Computed values

With r²SCAN, we obtain for Nb2NiB3 (Fmmm) a reflectance (450 nm) of 49 %, a reflectance (550 nm) of 50 %, a reflectance (633 nm) of 50 % and a reflectance (650 nm) of 50 %. Calculations on NaPbInF6 (#102) with r²SCAN yield a computed least direct gap with spin-orbit coupling of 4.72 eV. With r2SCAN shifted to the HSE06 gap, we obtain for Sr2BiSbO6 (#14) a refractive index at long wavelengths of 2.10, an electronic permittivity of 4.41, a refractive index at 589 nm of 2.17, a birefringence at long wavelengths of 0.016, a birefringence at 589 nm of 0.017 and a Abbe number of 20. Calculations on La6GeSe4 (#63) with r2SCAN+rVV10 yield an energy of formation of -1.82 eV/atom. With r²SCAN, we obtain for CsClF4 (I4/mcm) a nearest neighbours (Cl–F) of 1.82 Å and a nearest neighbours (Cs–F) of 3.06 Å. Calculations on C10H6F3LiN6 (#2) with r2SCAN+rVV10 yield a field gradient Vzz (Li) of -0.08 ×10²¹ V/m², a field gradient's asymmetry (Li) of 0.69, a quadrupole coupling size (Li) of 0.077 MHz and a highest NQR line (Li) of 0.041 MHz. With r²SCAN, we obtain for La3Pd4Zn4 (#71) an elastic constant (C11) of 124 GPa, an elastic constant (C12) of 82.5 GPa, an elastic constant (C13) of 62.4 GPa, an elastic constant (C22) of 108 GPa, an elastic constant (C23) of 60.5 GPa and an elastic constant (C33) of 131 GPa. Calculations on La2IrGa (#11) with r²SCAN yield an interband ε2 (0.5 eV) of 84, an interband ε2 (0.75 eV) of 63, an interband ε2 (1 eV) of 42, an interband ε2 (1.25 eV) of 30, an interband ε2 (1.5 eV) of 20 and an interband ε2 (2 eV) of 11. Calculations on In3Sb (#194) with r2SCAN+rVV10 yield a width of hyperbolic range of 0.00 eV and a mean interband ε2 from 800 to 2500 nm of 109. Calculations on Sc2Mg2Hf3 (#65) with r²SCAN yield a plasma frequency of 2.92 eV, a rms Fermi velocity of 2.64 ×10⁵ m/s, a resistivity times mean free path of 18.0 ×10⁻¹⁶ Ω m², a lowest plasma frequency of 1.98 eV, a highest plasma frequency of 3.52 eV and a resistivity times mean free path along best axis of 12.7 ×10⁻¹⁶ Ω m². With r²SCAN, we obtain for Mg8RuPd2 (Immm) a permittivity at 633 nm (ε1) of -5.3 and a permittivity at 633 nm (ε2) of 19. With r2SCAN+rVV10, we obtain for LiPaSb2S6 (#146) an energy above hull of 71 meV/atom, a cohesive energy of 4.21 eV/atom, a density of 4.44 g/cm³ and a formation energy with spin-orbit coupling of -0.954 eV/atom. With r²SCAN, we obtain for Ti8C5 (#166) a hydrostatic bulk modulus of 159 GPa. With r²SCAN, we obtain for SrMg2Au2Sn2 (#166) a states at Fermi level with spin-orbit coupling of 0.23 per eV per atom. Calculations on V2PdPt (Cmmm) with r²SCAN yield an elastic constant (C11) of 375 GPa, an elastic constant (C12) of 148 GPa, an elastic constant (C13) of 27.0 GPa, an elastic constant (C22) of 338 GPa, an elastic constant (C23) of 150 GPa and an elastic constant (C33) of 382 GPa. Calculations on KC3O4N5 (P21/c) with r²SCAN yield a distance to the next valence band of 0.00 eV. With r2SCAN+rVV10, we obtain for (C8H12N2)(C2H2O4) (#2) a nearest neighbours (H–O) of 1.03 Å, a nearest neighbours (C–H) of 1.09 Å, a nearest neighbours (C–O) of 1.21 Å and a nearest neighbours (C–N) of 1.34 Å. Calculations on strontium tetrachloroaluminate (#142) with r2SCAN+rVV10 yield an elastic constant (C11) of 14.7 GPa, an elastic constant (C12) of 14.6 GPa, an elastic constant (C13) of 11.1 GPa, an elastic constant (C33) of 25.4 GPa, an elastic constant (C44) of 4.3 GPa and an elastic constant (C66) of 6.9 GPa. With r²SCAN, we obtain for NaEu3(SO4)4 (#6) a states at the Fermi level of 0.63 per eV per atom. With r²SCAN, we obtain for La2RhCu3Sn4 (#115) an electrons per atom (filled shells, Cu 3d) of 9.7, a band centre from the Fermi level (filled shells, Cu 3d) of -3.37 eV, an electrons per atom (filled shells, Sn 5s) of 1.4, a band centre from the Fermi level (filled shells, Sn 5s) of -7.67 eV, an electrons per atom (filled shells, Sn 5p) of 2.9 and a band centre from the Fermi level (filled shells, Sn 5p) of -2.93 eV. Calculations on Hf2TiNiRh2Al3 (#38) with r²SCAN yield a permittivity at 633 nm (ε1) of 5.7 and a permittivity at 633 nm (ε2) of 24. Calculations on La2Pd4AuAl3 (P-4m2) with r²SCAN yield a width of hyperbolic range of 0.00 eV and a mean interband ε2 from 800 to 2500 nm of 41. Calculations on HfTa3C2 (#164) with r²SCAN yield an energy of formation of -0.69 eV/atom. With r²SCAN, we obtain for SrAuP (#194) a bulk over shear modulus of 1.69, a longitudinal sound speed of 4.10 km/s, a transverse sound speed of 2.35 km/s, a mean sound speed of 2.61 km/s, a Debye temperature of 273 K and a minimum lattice thermal conductivity of 0.60 W/(m K).